Formula, Case, Theory, Remark, Result
amorphous Al2O3 slab terminated by 7.2 F per nm², "reaction MoOCl4 → MoOCl3* + Cl*, 1.11 nm² surface unit cell", rev-vdW-DF2//r2SCAN+rVV10, r2SCAN+rVV10 missed its lab check on barriers; one patch of a glass that a learned potential made; the slab has a lower form, ETS relative to the separated reactants -0.47 eV
(2×2) oxygen-covered Ru(0001) surface (¼ ML in threefold hcp sites), "reaction RuO4 → RuO3* + O*, 1.01 nm² surface unit cell", rev-vdW-DF2//r2SCAN+rVV10, r2SCAN+rVV10 missed its lab check on barriers; its electronic state is in doubt, ETS relative to the separated reactants -2.81 eV
amorphous SiO2 with 4.1×10¹⁴ OH/cm², "reaction O-H* + RuCp2 → O-Ru(C5H5)* + CpH (RuCp2 = bis(cyclopentadienyl)ruthenium) at a full inhibitor layer of bis(dimethylamino)dimethylsilane (bound by SiMe2(NMe2)2 + H* → SiC4H12N* + C2H7N; 2.1 per nm²), 1.45 nm² surface unit cell", optB88-vdW//r2SCAN+rVV10, not checked against measurements; an unconfirmed saddle; one patch of a glass that a learned potential made; the slab has a lower form, "ETS relative to the separated reactants 1.33 eV; energy barrier with respect to the adsorbed state 2.32 eV; change in transition-state energy due to the inhibitor (inhibited − uninhibited, most favorable site on each) 1.08 eV"
amorphous HfO2 with 6.7×10¹⁴ OH/cm², "reaction O-H* + HfCp2Me2 → O-Hf(C5H5)2Me* + CH4 (HfCp2Me2 = bis(cyclopentadienyl)dimethylhafnium) at a full inhibitor layer of trimethoxy(propyl)silane (bound by Si(nPr)(OMe)3 + H* → SiC5H13O2* + CH4O; 2.5 per nm²), less one molecule per cell,, 1.19 nm² surface unit cell", r2SCAN+rVV10, not checked against measurements; one patch of a glass that a learned potential made, "ETS relative to the separated reactants 0.39 eV; energy barrier with respect to the adsorbed state 1.44 eV; change in transition-state energy due to the inhibitor (inhibited − uninhibited, most favorable site on each) 0.83 eV; E(adsorbed products) − E(separated reactants) -1.62 eV; reaction energy including product desorption, relative to the separated reactants -1.69 eV"
β-Si3N4(0001) with 6.0 OH/nm² and 6.0 NH/nm², "reaction O-H* + HfI4 → O-HfI3* + HI, 1.50 nm² surface unit cell", HSE06-D3(BJ)//r2SCAN+rVV10, r2SCAN+rVV10 missed its lab check on barriers; a lower path may exist; the slab has a lower form, ETS relative to the separated reactants -0.21 eV
bare W(110) surface, "reaction MoCp2H2 → MoH(C5H5)2* + H* (MoCp2H2 = bis(cyclopentadienyl)dihydridomolybdenum) at a full inhibitor layer of acetic acid (bound by AcOH → C2H3O2* + ½ H2; 7.4 per nm²), 1.48 nm² surface unit cell", optB88-vdW//r2SCAN+rVV10, "not checked against measurements; from a constrained structure, not a true saddle; the inhibitors move aside, over an unknown barrier", "ETS relative to the separated reactants 4.88 eV; energy barrier with respect to the adsorbed state 5.49 eV; change in transition-state energy due to the inhibitor (inhibited − uninhibited, most favorable site on each) 9.14 eV"